First-principles data

| Compound | Symmetry | Theory | Remark | Result |
|---|---|---|---|---|
| orthorhombic B4MoV2 | Immm | r2SCAN | - | energy of formation -0.70 eV per atom |
| K3ICl2 | P-3m1 | r²SCAN+rVV10 | - | mean electron mass 0.43 electron masses |
| monoclinic AlCaIrZn | C2/m | r2SCAN | - | absorption of a small sphere in water (400 to 700 nm) 19 μm²/μm³; absorption of a small sphere in water (700 to 1350 nm) 6.1 μm²/μm³ |
| tetragonal FeO4Pd | I41md | r²SCAN+U | - | nearest neighbours (Fe–O) 1.89 Å; nearest neighbours (Pd–O) 1.97 Å |
| tetragonal Bi2P2Pt7Zn | I4/mmm | r2SCAN | - | width of hyperbolic range 0.00 eV; mean interband ε2 from 800 to 2500 nm 45 |
| tetragonal AlHO3Sr2 | I4mm | HSE06 | - | calculated least direct gap 5.94 eV; calculated band gap with spin-orbit coupling 5.25 eV |
| HfNiAl2 | P4/mmm | r2SCAN | - | unscreened plasma energy of free electrons 5.13 eV; least unscreened plasma energy over polarisations 4.90 eV; lowest plasmon 17.81 eV; plasmonic quality −ε1/ε2 at 633 nm 0.02; sunlight absorbed by an opaque piece 42 %; daylight through a 10 nm film 26 % |
| Sr2Ca2SbAsO | I4mm | r²SCAN+rVV10 | - | field gradient Vzz (O) 1.96 ×10²¹ V/m²; field gradient's asymmetry (O) 0.00; quadrupole coupling size (O) 1.21 MHz; highest NQR line (O) 0.364 MHz |
| CrPd3Cu | C2/c | r2SCAN | - | nearest neighbours (Pd–Cu) 2.65 Å; nearest neighbours (Cr–Pd) 2.66 Å |
| alpha-strontium disilicide | - | r2SCAN | - | electrons per atom (filled shells, Si 3p) 3.3; band centre from the Fermi level (filled shells, Si 3p) -3.60 eV |
| triclinic Ni5Pt7 | P-1 | r2SCAN | - | electrons per atom (filled shells, Ni 3d) 8.7; band centre from the Fermi level (filled shells, Ni 3d) -2.15 eV; electrons per atom (filled shells, Pt 5d) 9.0; band centre from the Fermi level (filled shells, Pt 5d) -3.71 eV |
| rhombohedral F6OsRa | R-3m | r2SCAN | - | magnetisation 0.19 T |
| cubic Cu3HfLiS4 | P-43m | r2SCAN | - | electron density of states mass 0.67 m_e; effective density of conduction states at 300 K 1.4e+19 per cm³; distance to the next conduction band 0.23 eV; hole mass 1.4 m_e; hole density of states mass 5.2 m_e; effective density of valence states at 300 K 3e+20 per cm³ |
| LiMn2TiO6 | P1 | r²SCAN+U | - | mean electron mass 1.40 electron masses |
| cubic AgPt7 | Fm-3m | r2SCAN | - | shear modulus 71.1 GPa; Young's modulus 195 GPa; Poisson ratio 0.37; density 19.8 g/cm³; hydrostatic bulk modulus 249 GPa; universal anisotropy index 0.26 |
| orthorhombic AgSc3 | Immm | r2SCAN | - | interband ε2 (3 eV) 9.0; interband ε2 (5 eV) 3.5 |
| BaCaSn | Pnma | r2SCAN | - | electrons per atom (filled shells, Ba 5p) 6.0; band centre from the valence band top (filled shells, Ba 5p) -13.90 eV; electrons per atom (filled shells, Sn 5s) 1.7; band centre from the valence band top (filled shells, Sn 5s) -6.28 eV; electrons per atom (filled shells, Sn 5p) 4.5; band centre from the valence band top (filled shells, Sn 5p) -0.84 eV |
| cubic Co3FeS4 | P-43m | HSE06 | - | calculated band gap 0.41 eV |
| Mn2NiAuN | P4/mmm | r2SCAN | - | quadrupole coupling size (Ni) 5.46 MHz; highest NQR line (Ni) 2.73 MHz; field gradient Vzz (N) 0.98 ×10²¹ V/m²; field gradient's asymmetry (N) 0.00; quadrupole coupling size (N) 0.486 MHz; highest NQR line (N) 0.364 MHz |
| trigonal F6Fr2Ge | P-3m1 | r2SCAN | - | hole mass (in the ab plane) 19 m_e; hole mass (along c) 32 m_e |
| monoclinic F9K5O4U2 | C2/c | r2SCAN | - | mean Bader charge (K) 0.90 e; mean Bader charge (U) 3.18 e; mean Bader charge (O) -0.99 e; mean Bader charge (F) -0.77 e |
| orthorhombic N2O2RaSi2 | Pbcn | r2SCAN | - | electrons per atom (filled shells, Si 3p) 1.1; band centre from the valence band top (filled shells, Si 3p) -4.45 eV; electrons per atom (filled shells, O 2p) 5.3; band centre from the valence band top (filled shells, O 2p) -2.33 eV; electrons per atom (filled shells, N 2p) 4.6; band centre from the valence band top (filled shells, N 2p) -3.41 eV |
| tetragonal H2Mg3O10S2 | P43212 | r2SCAN | - | field gradient Vzz (H) 4.22 ×10²¹ V/m²; field gradient's asymmetry (H) 0.04; quadrupole coupling size (H) 0.291 MHz; highest NQR line (H) 0.222 MHz; field gradient Vzz (S) 1.49 ×10²¹ V/m²; field gradient's asymmetry (S) 0.86 |
| orthorhombic ErRbS3Zn | Cmcm | HSE06 | 4f levels left out | calculated least direct gap 3.75 eV |